First-principles data

According to DLPNO-CCSD(T)/CBS//B3LYP-D4 plus ωB97M-V/SMD solvation, Si–Si bond cleavage in the silicon cluster model Si(SiH₃)F₂-SiH₃ by two HF molecules in aqueous solution (3 further explicit waters, etchant at 1 mol/L, its parts already together, associative path) (remark: this method missed its lab check) has a relative Gibbs energy of the pre-reactive complex (25 °C, separated reactants as zero) of 36.7 kJ mol⁻¹, a Gibbs free energy of the first transition state (Si-F bond formation) relative to the separated reactants at 25 °C of 40.1 kJ mol⁻¹, a free energy ΔG of the reaction intermediate referenced to infinitely separated reactants (adduct, 25 °C) of 38.3 kJ mol⁻¹, a Gibbs free energy of TS2 (Si–Si cleavage with 3 H transfers) relative to the separated reactants at 25 °C of 104.1 kJ mol⁻¹ and a ΔG of the product complex vs. separated reactants (25 °C) of -107.7 kJ mol⁻¹.
At the r2SCAN+rVV10 level, the reaction SiH2(g) + H* → SiH3* (insertion in a surface bond) at a surface Ge atom on H/Ge(110) (1.36 nm² cell) (remark: a structure isn't fully relaxed) shows a change in the product's energy relative to the separated reactants on including ZPE of 0.16 eV.
At the B2GP-PLYP-D3(BJ)//ωB97X-D3(BJ) level, dissociative electron attachment to gas-phase Hf(NCO)₄ producing Hf(NCO)₃⁻ and NCO (remark: not checked against measurements) shows a thermochemical reaction threshold ΔE(0 K) of 4.27 eV.
At the harmonic transition-state theory on r2SCAN+rVV10//rev-vdW-DF2 level, the reaction CH2CH* → CH2C* + H* on Ni(111) (remark: the same calculation in rev-vdW-DF2 missed its lab check on barriers) shows a log10 of the forward rate constant in s⁻¹ at 200 °C of 10.3, a log10 of the forward rate constant in s⁻¹ at 300 °C of 10.8, a log10 of the forward rate constant in s⁻¹ at 400 °C of 11.2 and a log10(k_rev/s⁻¹) at 300 °C, per site at unit coverages of 8.0.